First-principles data

| compound | symmetry | case | theory | remark | E_f (BEEF-vdW) [eV per atom] | σ(ΔEf) over the BEEF-vdW ensemble [eV per atom] | spread in the energy relative to the mixture of competing phases [meV atom⁻¹] | ensemble probability of stability against decomposition into its competing phases [%] |
|---|---|---|---|---|---|---|---|---|
| cesium tetrabromopalladate | P4/mmm | compare: mixture | BEEF-vdW | - | -1.267 | 0.098 | 58 | 80 |
| KCu4S3 | P4/mmm | compare: mixture | BEEF-vdW | - | -0.411 | 0.096 | 26 | 9 |
| chromium vanadium oxide CrV2O7 | P-1 | compare: mixture | BEEF-vdW | relaxed again into space group R-3 | -2.171 | 0.230 | 17 | 11 |
| CaSb2O4 | I4/mmm | compare: mixture | BEEF-vdW | relaxed again to a volume 10% larger than its try's | -1.832 | 0.220 | 42 | 48 |